First-principles data

Bi₄Cd₃Ba₂ in Cmce, No. 64, r2SCAN-relaxed structure, a < c < b by r2SCAN+SOC + Boltzmann transport with a constant mean free path (remark: not checked against measurements; without dispersion, so weakly bound layers or chains may lie too far apart) => Δρ_⊥/ρ_0 (orbital, averaged over three axes, Bλ = 100 T·nm) 3.8 %, Δρ_⊥/ρ_0 (orbital, averaged over three axes, Bλ = 1000 T·nm) 99 %, longitudinal Lorentz-force magnetoresistance Δρ/ρ_0 (three-axis mean, B × mean free path = 100 T nm) 1.5 %, longitudinal Lorentz-force magnetoresistance Δρ/ρ_0 (three-axis mean, B × mean free path = 1000 T nm) 32 %
the gas-phase dissociative ionization e⁻ + HfMeCl3 → HfMeCl2 + Cl⁺ + 2 e⁻ by B2GP-PLYP-D3(BJ)//ωB97X-D3(BJ) (remark: not checked against measurements) => thermochemical threshold at 0 K 18.34 eV
TaAs in I4₁md, No. 109, freestanding [100]-oriented nanowire, 0.44 nm in diameter,, wire stoichiometry TaAs₂, 3 atoms in the 1D unit cell by PBEsol on rescaled r2SCAN geometries (remark: not checked against measurements; the relaxation wasn't fully converged) => E − E_bulk per atom (0 K, μ of excess atoms set to that of grey As) 1.627 eV atom⁻¹, surface energy per nominal area at 0 K (excess atoms referenced to gray arsenic) 1.67 J/m²
surface reaction cyclo[C(CH₂CH₃)CH₂CH₂CH₂CH₂CH₂](ads) → cyclo[C(CH₂CH₃)CH₂CH₂CH₂CH₂CH](ads) + H(ads) on Ru(0001) by r2SCAN+rVV10//rev-vdW-DF2 (remark: not checked against measurements) => energy change of the surface reaction, each species adsorbed on its own -0.72 eV